Calculated properties

Cu1 Ni1 in No. 12, (110) surface plane, 7.2 Å thick; PET-OMat-S (machine-learned potential); surface energy 2.2 J/m2
C1 Ge2 Si3 in No. 8, V_C^{×}, 30-atom supercell, referenced to the pure elements; DFT (PBE); formation energy E_f 0.7 eV